First-principles data

Crystal  Case  Functional  Remark  Result
the reaction Mo((CH3)3CN)2Cl2(g) + chd(g) → Mo(s) + C6H6(g) + 2 CH3C(CH3)NH(g) + C2H4(g) + 2 HCl(g)  chd: 1,3-cyclohexadiene  ωB97M-V with measured sublimation enthalpies  this method missed its lab check  reaction enthalpy at 298 K 1.25 eV
diamond (carbon)  Ti<sub>C</sub> defect, charge -1, spin 1/2, about D2d symmetry, nucleus: C with 4 C at 1.53 to 1.55 Å, 4.37 Å from the atom with the most spin, mean of 8 alike  PBEsol on HSE06 geometries  -  isotropic ¹³C hyperfine coupling a 5.76 MHz; axial ¹³C hyperfine coupling b (A∥ = a + 2b) 0.25 MHz; net spin on the atom (in its Voronoi cell) 0.002 electrons
4H-carborundum  C<sub>i</sub> defect, 4H polytype, charge -1, spin 1/2, about Cs symmetry, nucleus: C with 4 Si at 1.82 to 1.92 Å, 3.7 Å from the atom with the most spin, mean of 2 alike  DD-PBE0 on HSE06 geometries  -  isotropic ¹³C hyperfine coupling a 9.94 MHz; axial ¹³C hyperfine coupling b (A∥ = a + 2b) 2.04 MHz; net spin on the atom (in its Voronoi cell) 0.018 electrons
amorphous SiO2 with 4.1 OH per nm²  reaction O-H* + Ru(chd)(CO)3 → O-Ru(CO)3(chd·H)* (Ru(chd)(CO)3 = tricarbonyl(1,3-cyclohexadiene)ruthenium) at a full inhibitor layer of bis(dimethylamino)dimethylsilane (bound by SiMe2(NMe2)2 + H* → SiC4H12N* + C2H7N; 2.1 per nm²), 1.45 nm² cell, gas at 10 Pa  transition-state theory on HSE06-D3(BJ)//r2SCAN+rVV10  not checked against measurements; from a constrained structure, not a true saddle; one patch of a glass that a learned potential made; the slab has a lower form; with estimated vibrations  log10 of the rate constant of the reaction from the adsorbed state in s⁻¹ (250 °C) -33.4